Computed values

Within PBEsol, Al₅Co₄Ni (space group No. 123) is found to have an average DOS within approximately ±0.2 eV of the Fermi level of 0.515 states/eV per atom. Al₃Co₄Hf (space group No. 123) was studied in PBEsol, where its average DOS within approximately ±0.4 eV of the Fermi level equals 0.589 states/eV per atom, its spin polarization near E_F equals 11.85 % and its largest atomic spin magnetic moment equals 0.205 μ_B. Within r2SCAN, As₉Cs₂Mg₁₂Rb (space group No. 65) is found to have a V/N of 26.7 Å^3/atom. the AgSScSe₂Sr(110) surface (space group No. 63) (thickness t = 3.8 Å) was studied in PBEsol, where its γ_surf equals 0.71 J/m2. Within HSE06, Sn substituting for Sb (site 4 of 6) in In5Al3Sb8 (space group Amm2) (1 in 16) (remark: doubtful: it includes the strain energy of another functional's geometry) is found to have a substitution energy E_sub of 1.21 eV. Within PET-OMAD-S (machine-learned potential), LaZnAsN (space group P63mc) is found to have an elastic tensor component C11 of 89.34 GPa, an elastic tensor component C12 of 94.38 GPa, an elastic tensor component C13 of 50.17 GPa, an elastic tensor component C33 of 50.71 GPa and an elastic tensor component C44 of 24.17 GPa. Ag₃CrSe₄ (space group No. 215) was studied in BEEF-vdW, where its E_f equals -0.14 eV/atom. La substituting for Ca (18-fold site) in Ca3Pt4Zn7 (space group P-1) (1 in 6) was studied in PBEsol, where its substitution energy E_sub equals -0.70 eV.